First-principles data

TiF4 adsorbed on Si-terminated C54-TiSi2(111)
functional: rev-vdW-DF2
remark: this method missed its lab check
adsorption energy (negative if bound): -0.22 eV
formation energy (against Ti(s), HF(g) and H2(g)): -5.93 eV

HCl on the clean TiO2-terminated tetragonal SrTiO3(001) surface, adsorbed without dissociation, 0.83/nm²
functional: RPBE-D3//r²SCAN+rVV10
remark: not checked against measurements; the real surface's reconstruction is left out; at best metastable, as a reacted form is lower in r2SCAN+rVV10
adsorption energy (negative if bound): -0.20 eV

CH3 on a Si(100)-(2×1) slab whose dimer atoms each carry one Cl, adsorbed without dissociation, 0.85/nm²
functional: rev-vdW-DF2//r²SCAN+rVV10
remark: not checked against measurements; a bond of the surface opens
adsorption energy (negative if bound): -0.93 eV

Mo((CH3)3CN)2Cl2 adsorbed on Mo(110) precovered with 6.8 N per nm², slab area 1.75 × 10⁻¹⁴ cm² per cell
functional: rev-vdW-DF2
remark: this method missed its lab check on clean surfaces; the surface itself rearranges; the layer rearranges into a higher form than its reference, and a lower one may exist; it may split as it lands
adsorption energy (negative if bound): -3.33 eV

atomic H adsorbed on Cu(100), with half a layer of Cl in fourfold hollows (c(2×2)), adsorbate density 0.99 nm^-2
functional: rev-vdW-DF2
remark: not checked against measurements
adsorption energy (negative if bound): -2.31 eV
adsorption energy (against half a free H2 molecule): 0.12 eV

pyridine adsorbed on bare monoclinic HfO2(-111), adsorbed without dissociation, 0.76/nm²
functional: HSE06-D3//r²SCAN+rVV10
adsorption energy (negative if bound): -1.56 eV

SiH4 adsorbed on an α-cristobalite SiO2(101) slab carrying 4.9 NH2 per nm², adsorbed without dissociation, 0.61/nm²
functional: r²SCAN+rVV10
remark: not checked against measurements; the surface is metastable, as it has a lower form
adsorption energy (negative if bound): -0.23 eV

atomic F adsorbed on Ru(0001) precovered with 5.9 N per nm², 1.02 nm² cell
functional: r²SCAN+rVV10//rev-vdW-DF2
remark: the same calculation in rev-vdW-DF2 missed its lab check on clean surfaces
adsorption energy (negative if bound): -3.90 eV
change in adsorption energy from the clean surface (positive if weaker): 0.32 eV

CO2 on OH-terminated hexagonal La2O3(0001) with 10.0 OH per square nanometre, adsorbed without dissociation, 0.83/nm²
functional: ωB97M-V//r²SCAN+rVV10
remark: not checked against measurements; one of several forms of this termination; the surface is metastable, as it has a lower form; a bond of the surface opens
adsorption energy (negative if bound): -1.57 eV

O2 adsorbate on an a-Si2N2O slab (areal densities in nm⁻²: NH2 = 1.7, OH = 3.4, NH = 3.4), adsorbed without dissociation, 0.85/nm²
functional: ωB97M-V//r²SCAN+rVV10
remark: not checked against measurements; one small patch, and a learned potential made the glass; the surface is metastable, as it has a lower form; at best metastable, as a reacted form is lower in r2SCAN+rVV10
adsorption energy (negative if bound): -0.17 eV

Hf(NMe2)4 adsorbed on bare Si0.5Ge0.5(100), with buckled dimers (p(2×2)), adsorbed without dissociation, 0.82/nm²
functional: RPBE-D3//r²SCAN+rVV10
remark: the same calculation in r2SCAN+rVV10 missed its lab check; one random arrangement of the alloy; a bond of the surface opens
adsorption energy (negative if bound): -3.13 eV

MeNH2 adsorbed on Ir(111), with a quarter layer of O in fcc hollows (2×2), coverage 0.98 per nm², intact
functional: rev-vdW-DF2
remark: not checked against measurements
adsorption energy (negative if bound): -1.72 eV

RuO4 adsorbate on a bare m-ZrO2(-111) slab, adsorbed without dissociation, 0.75/nm²
functional: RPA@PBEsol//r²SCAN+rVV10
remark: not checked against measurements
adsorption energy (negative if bound): -1.02 eV

O adsorbed on the clean m-WO3(001) surface, adsorbate density 0.92 nm^-2
functional: HSE06-D3//r²SCAN+rVV10
remark: not checked against measurements
adsorption energy (negative if bound): -1.49 eV
adsorption energy (against half a free O2 molecule): 1.22 eV

N2 on the (111) surface of rhodium precovered with 7.9 NH species per nm², slab area 1.01 × 10⁻¹⁴ cm² per cell
functional: rev-vdW-DF2
remark: this method missed its lab check on clean surfaces
adsorption energy (negative if bound): -0.27 eV
change in adsorption energy from the clean surface (positive if weaker): 0.37 eV

Si2H6* on the Si-terminated RhSi(011) surface (MnP structure type, axes b < a < c)
functional: RPBE//rev-vdW-DF2
remark: the same calculation in rev-vdW-DF2 missed its lab check; some starts fell apart, so it may be short-lived
adsorption energy (negative if bound): 0.09 eV
formation energy (against SiH4(g) and H2(g)): 0.21 eV

TiCl4/α-Al2O3(0001), hydroxylated (terminal OH: 5.1 nm⁻², bridging OH: 5.1 nm⁻²), adsorbed without dissociation, 0.73/nm²
functional: ωB97M-V//r²SCAN+rVV10
remark: not checked against measurements
adsorption energy (negative if bound): -1.10 eV

MoOI4 surface species on an MoSi2(112) slab (tetragonal, Si-terminated)
functional: optB88-vdW//rev-vdW-DF2
remark: the same calculation in rev-vdW-DF2 missed its lab check; the surface itself rearranges; some starts fell apart, so it may be short-lived
adsorption energy (negative if bound): -4.14 eV
formation energy (against Mo(s), HI(g), H2O(g) and H2(g)): -5.47 eV

CO2 on Si-terminated CoSi2(111) with 3.6 preadsorbed CO per nm², slab area 1.12 × 10⁻¹⁴ cm² per cell
functional: rev-vdW-DF2
remark: this method missed its lab check on clean surfaces
adsorption energy (negative if bound): -0.85 eV
change in adsorption energy from the clean surface (positive if weaker): -0.18 eV

N2H4 on the clean Ta-terminated (0001) surface of θ-TaN, adsorbed without dissociation, 1.12/nm²
functional: rev-vdW-DF2
remark: the same calculation in r2SCAN+rVV10 missed its lab check; the surface is metastable, as it has a lower form; at best metastable, as a reacted form is lower in r2SCAN+rVV10
adsorption energy (negative if bound): -1.86 eV

atomic H adsorbed on fluorinated rutile TiO2(110), with 5.2 terminal F and 5.2 bridging F per nm², adsorbate density 0.87 nm^-2
functional: RPBE-D3//r²SCAN+rVV10
remark: not checked against measurements; a self-trapped state could be lower; the gap nearly closes, so it's sensitive to the cell and method; depends on the slab's thickness; the surface is metastable, as it has a lower form
adsorption energy (negative if bound): -2.79 eV
adsorption energy (against half a free H2 molecule): -0.50 eV

adsorbed WCl6 on bare Co(0001), adsorbed without dissociation, 1.19/nm²
functional: r²SCAN+rVV10
remark: this method missed its lab check; partly dissociated, with a bond stretched by over 18%; at best metastable, as a reacted form is lower in r2SCAN+rVV10
adsorption energy (negative if bound): -3.22 eV

O3 adsorbed on clean Ge(100)-(2×2), primitive cell, buckled dimers, adsorbed without dissociation, 0.78/nm²
functional: RPBE-D3//r²SCAN+rVV10
remark: the same calculation in r2SCAN+rVV10 missed its lab check; at best metastable, as a reacted form is lower in r2SCAN+rVV10
adsorption energy (negative if bound): -2.87 eV

AlMe2Cl adsorbed on GaN(0001), with NH2 on three in four of the top Ga atoms and NH3 on the rest, adsorbed without dissociation, 0.95/nm²
functional: RPBE-D3//r²SCAN+rVV10
remark: not checked against measurements; the slab has an unscreened polarization field; counts from the monomer, though the vapour can be largely dimers
adsorption energy (negative if bound): -1.24 eV